Calculated properties

K2SnGeCl6 [Pm], -0.75% biaxial strain in the (100) plane | PBEsol | m_e* 1.21 m0
Mg3GaAlO6 [R3m], +1% uniaxial strain along [0001] | r2SCAN | theoretical band gap 3.78 eV
MgSnO3 [Pm-3m] | PET-MAD-S 1.6 (machine-learned potential) | incompressibility 178 GPa
WSSe [P-3m1] | GFN1-xTB (tight binding) | volume 17.9 Å3/atom